Relaxed structures from a DFT study of SiH2SiH2 adsorbed on Si-terminated Mo3Si(110) precovered with 5.9 O per nm²

They can include metastable forms and reference structures, such as a clean host or a free molecule. Learned potentials proposed many of the starting structures, and made any amorphous part.

A slab (H4Mo48O8Si26), relaxed in rev-vdW-DF2 with the first 32 atoms held:
86
Lattice="11.9807 0 0 -3.9936 11.2955 0 0 0 22.5" pbc="T T F"
Si 5.99 0 6
Si 9.984 1.412 6
Si 1.997 2.824 6
Si 5.99 4.236 6
Si -1.997 5.648 6
Si 1.997 7.06 6
Si 5.99 8.472 6
Si -1.997 9.884 6
Mo 0.499 0.706 6.865
Mo 3.494 0.706 6.865
Mo -0.499 3.53 6.865
Mo 8.486 3.53 6.865
Mo 4.493 6.354 6.865
Mo 7.488 6.354 6.865
Mo 0.499 9.178 6.865
Mo 3.494 9.178 6.865
Mo 7.987 0.706 7.729
Mo 5.99 2.118 7.729
Mo 3.994 3.53 7.729
Mo 1.997 4.942 7.729
Mo 0 6.354 7.729
Mo -1.997 7.766 7.729
Mo 7.987 9.178 7.729
Mo 5.99 10.589 7.729
Mo 1.498 2.118 8.594
Mo 10.483 2.118 8.594
Mo 6.489 4.942 8.594
Mo 9.485 4.942 8.594
Mo 2.496 7.766 8.594
Mo 5.491 7.766 8.594
Mo -1.498 10.589 8.594
Mo 1.498 10.589 8.594
Si 7.98 2.826 9.45
Si -0.004 4.235 9.432
Si 3.99 5.667 9.441
Si 8.014 7.052 9.438
Si -0.004 8.463 9.447
Si 7.987 11.282 9.447
Si 3.96 1.417 9.452
Si 4.01 9.886 9.467
Mo 6.54 0.758 10.343
Mo 5.432 3.483 10.31
Mo 2.526 3.607 10.344
Mo 1.486 6.288 10.335
Mo -2.53 9.106 10.344
Mo 6.558 9.205 10.342
Mo 9.482 0.633 10.355
Mo -1.4 6.377 10.354
Mo -0.046 2.159 11.123
Mo 7.94 4.997 11.127
Mo 5.986 6.387 11.145
Mo 1.964 9.208 11.129
Mo -0.054 10.627 11.145
Mo 1.887 0.698 11.159
Mo 9.903 3.545 11.161
Mo 3.965 7.836 11.21
Mo -0.388 7.867 12.046
Mo 4.366 2.067 12.072
Mo 7.478 2.195 12.137
Mo 0.412 4.793 12.179
Mo 3.6 5.087 12.185
Mo 8.568 7.714 12.181
Mo 4.534 10.622 12.207
Mo 7.494 10.58 12.181
Si 2.015 2.845 12.72
Si 5.934 4.199 12.703
Si 9.914 5.602 12.731
Si 1.912 7.064 12.731
Si -1.862 9.847 12.743
Si 2.011 11.177 12.743
Si 10.204 1.477 12.782
Si 6.055 8.264 12.78
O 4.496 0.349 13.248
O 9.199 2.701 13.239
O 4.575 8.772 13.282
O -2.712 11.143 13.265
O 10.058 0.047 13.614
O 7.286 0.493 13.595
O -1.824 8.443 13.621
O 7.382 8.854 13.588
H 3.728 4.936 13.969
Si 1.98 4.967 14.104
Si -0.69 5.145 14.525
H -1.028 3.937 15.341
H -0.455 6.325 15.408
H 2.079 4.877 15.588

A slab (H4Mo48O8Si26), relaxed in rev-vdW-DF2 with the first 32 atoms held:
86
Lattice="11.9807 0 0 -3.9936 11.2955 0 0 0 22.5" pbc="T T F"
Si 5.99 0 6
Si 9.984 1.412 6
Si 1.997 2.824 6
Si 5.99 4.236 6
Si -1.997 5.648 6
Si 1.997 7.06 6
Si 5.99 8.472 6
Si -1.997 9.884 6
Mo 0.499 0.706 6.865
Mo 3.494 0.706 6.865
Mo -0.499 3.53 6.865
Mo 8.486 3.53 6.865
Mo 4.493 6.354 6.865
Mo 7.488 6.354 6.865
Mo 0.499 9.178 6.865
Mo 3.494 9.178 6.865
Mo 7.987 0.706 7.729
Mo 5.99 2.118 7.729
Mo 3.994 3.53 7.729
Mo 1.997 4.942 7.729
Mo 0 6.354 7.729
Mo -1.997 7.766 7.729
Mo 7.987 9.178 7.729
Mo 5.99 10.589 7.729
Mo 1.498 2.118 8.594
Mo 10.483 2.118 8.594
Mo 6.489 4.942 8.594
Mo 9.485 4.942 8.594
Mo 2.496 7.766 8.594
Mo 5.491 7.766 8.594
Mo -1.498 10.589 8.594
Mo 1.498 10.589 8.594
Si 3.985 1.42 9.449
Si 3.985 5.668 9.449
Si 8.013 7.053 9.436
Si -0.005 8.465 9.444
Si 7.98 11.278 9.442
Si 7.977 2.817 9.462
Si -0.017 4.219 9.45
Si 4.01 9.88 9.464
Mo 9.469 0.631 10.34
Mo 5.435 3.48 10.316
Mo 1.465 6.287 10.317
Mo -2.522 9.103 10.306
Mo 6.542 0.75 10.351
Mo 2.522 3.597 10.355
Mo -1.414 6.378 10.369
Mo 6.565 9.208 10.368
Mo 1.914 0.712 11.119
Mo -0.06 2.119 11.143
Mo 7.937 4.997 11.13
Mo 1.948 9.204 11.118
Mo -0.066 10.646 11.15
Mo 9.874 3.517 11.184
Mo 5.992 6.421 11.151
Mo 3.946 7.837 11.199
Mo 4.4 2.084 12.116
Mo -0.454 7.928 12.065
Mo 7.42 2.165 12.195
Mo 0.391 4.815 12.181
Mo 3.546 5.118 12.169
Mo 8.592 7.745 12.176
Mo 7.535 10.536 12.208
Mo 4.488 10.593 12.181
Si 1.965 2.782 12.726
Si 5.883 4.363 12.691
Si 1.856 7.072 12.716
Si -2.018 9.998 12.722
Si 10.158 1.435 12.771
Si 9.894 5.599 12.751
Si 6.047 8.265 12.793
Si 2 11.109 12.758
O 4.509 0.315 13.259
O 9.191 2.668 13.275
O 4.557 8.772 13.269
O 7.289 0.438 13.588
O 5.986 2.939 13.576
O -1.81 8.556 13.582
O 7.371 8.816 13.623
O 6.067 11.289 13.59
H 3.816 4.857 13.912
Si 1.985 4.782 14.086
Si -0.669 5.163 14.537
H -1.01 3.968 15.37
H -0.438 6.354 15.405
H 2.106 4.727 15.57

A slab (H4Mo48O8Si26), relaxed in rev-vdW-DF2 with the first 32 atoms held:
86
Lattice="11.9807 0 0 -3.9936 11.2955 0 0 0 22.5" pbc="T T F"
Si 5.99 0 6
Si 9.984 1.412 6
Si 1.997 2.824 6
Si 5.99 4.236 6
Si -1.997 5.648 6
Si 1.997 7.06 6
Si 5.99 8.472 6
Si -1.997 9.884 6
Mo 0.499 0.706 6.865
Mo 3.494 0.706 6.865
Mo -0.499 3.53 6.865
Mo 8.486 3.53 6.865
Mo 4.493 6.354 6.865
Mo 7.488 6.354 6.865
Mo 0.499 9.178 6.865
Mo 3.494 9.178 6.865
Mo 7.987 0.706 7.729
Mo 5.99 2.118 7.729
Mo 3.994 3.53 7.729
Mo 1.997 4.942 7.729
Mo 0 6.354 7.729
Mo -1.997 7.766 7.729
Mo 7.987 9.178 7.729
Mo 5.99 10.589 7.729
Mo 1.498 2.118 8.594
Mo 10.483 2.118 8.594
Mo 6.489 4.942 8.594
Mo 9.485 4.942 8.594
Mo 2.496 7.766 8.594
Mo 5.491 7.766 8.594
Mo -1.498 10.589 8.594
Mo 1.498 10.589 8.594
Si -0.013 4.232 9.44
Si 3.983 5.643 9.425
Si 8.018 7.053 9.431
Si 0.005 0.002 9.462
Si 3.968 1.413 9.455
Si 7.985 2.817 9.463
Si -0.003 8.473 9.459
Si 4.01 9.893 9.45
Mo 6.542 0.764 10.342
Mo 5.432 3.477 10.315
Mo 2.523 3.585 10.346
Mo 1.474 6.281 10.327
Mo -2.534 9.116 10.343
Mo 6.571 9.213 10.296
Mo 9.473 0.621 10.378
Mo -1.415 6.393 10.36
Mo -0.059 2.165 11.134
Mo 7.918 5.005 11.136
Mo 5.982 6.426 11.133
Mo 1.999 9.202 11.138
Mo 1.905 0.719 11.172
Mo 9.871 3.544 11.178
Mo 3.977 7.809 11.15
Mo -0.037 10.646 11.156
Mo 4.403 2.083 12.122
Mo -0.393 7.874 12.054
Mo 7.419 2.216 12.171
Mo 0.39 4.797 12.174
Mo 3.561 5.107 12.158
Mo 8.484 7.745 12.171
Mo 4.589 10.578 12.233
Mo 7.496 10.591 12.177
Si 2.011 2.845 12.737
Si 5.888 4.353 12.696
Si 9.887 5.629 12.729
Si 1.917 7.092 12.72
Si 5.916 8.465 12.705
Si -1.878 9.844 12.734
Si 2.045 11.127 12.736
Si 10.196 1.506 12.807
O 4.531 0.293 13.23
O 9.176 2.717 13.263
O -2.712 11.15 13.263
O 10.086 0.072 13.635
O 7.338 0.436 13.567
O 5.975 2.924 13.582
O -1.846 8.447 13.618
O 7.327 8.829 13.565
H 3.815 4.894 13.909
Si 1.981 4.953 14.083
Si -0.691 5.193 14.517
H -1.036 3.999 15.35
H -0.449 6.383 15.384
H 2.112 4.879 15.564

A slab (Mo48O8Si24), relaxed in rev-vdW-DF2 with the first 32 atoms held:
80
Lattice="11.9807 0 0 -3.9936 11.2955 0 0 0 22.5" pbc="T T F"
Si 5.99 0 6
Si 9.984 1.412 6
Si 1.997 2.824 6
Si 5.99 4.236 6
Si -1.997 5.648 6
Si 1.997 7.06 6
Si 5.99 8.472 6
Si -1.997 9.884 6
Mo 0.499 0.706 6.865
Mo 3.494 0.706 6.865
Mo -0.499 3.53 6.865
Mo 8.486 3.53 6.865
Mo 4.493 6.354 6.865
Mo 7.488 6.354 6.865
Mo 0.499 9.178 6.865
Mo 3.494 9.178 6.865
Mo 7.987 0.706 7.729
Mo 5.99 2.118 7.729
Mo 3.994 3.53 7.729
Mo 1.997 4.942 7.729
Mo 0 6.354 7.729
Mo -1.997 7.766 7.729
Mo 7.987 9.178 7.729
Mo 5.99 10.589 7.729
Mo 1.498 2.118 8.594
Mo 10.483 2.118 8.594
Mo 6.489 4.942 8.594
Mo 9.485 4.942 8.594
Mo 2.496 7.766 8.594
Mo 5.491 7.766 8.594
Mo -1.498 10.589 8.594
Mo 1.498 10.589 8.594
Si 8.002 7.064 9.44
Si -0.002 8.488 9.438
Si 3.993 1.406 9.456
Si 7.985 2.82 9.468
Si -0.027 4.22 9.452
Si 3.995 5.689 9.465
Si 4.008 9.877 9.477
Si 7.99 11.277 9.451
Mo 9.477 0.638 10.341
Mo 6.544 0.745 10.35
Mo 5.456 3.467 10.312
Mo 2.546 3.596 10.309
Mo 1.431 6.288 10.306
Mo -1.431 6.412 10.307
Mo -2.515 9.098 10.33
Mo 6.564 9.206 10.372
Mo 1.922 0.75 11.14
Mo 7.973 5.03 11.136
Mo 1.926 9.18 11.138
Mo -0.046 2.137 11.154
Mo 9.905 3.547 11.18
Mo 5.982 6.408 11.178
Mo 3.934 7.822 11.211
Mo -0.076 10.638 11.174
Mo 4.409 2.117 12.133
Mo 0.425 4.911 12.103
Mo 3.479 5.025 12.075
Mo -0.501 7.875 12.111
Mo 7.423 2.164 12.195
Mo 8.582 7.736 12.22
Mo 4.482 10.601 12.181
Mo 7.526 10.555 12.211
Si 1.966 2.913 12.696
Si 5.889 4.358 12.689
Si -1.963 5.65 12.691
Si 1.868 7.022 12.703
Si -2.029 10.019 12.73
Si 10.149 1.455 12.773
Si 6.035 8.282 12.793
Si 1.995 11.101 12.761
O 4.505 0.337 13.246
O 9.184 2.687 13.275
O 4.55 8.789 13.279
O 10.048 0.008 13.584
O 7.281 0.443 13.585
O 5.995 2.935 13.577
O -1.845 8.577 13.595
O 7.36 8.835 13.625
